Calculated properties

r2SCAN predicts that Pb3Sn2S2Se3 (R3m) has an energy of formation of -0.57 eV/atom.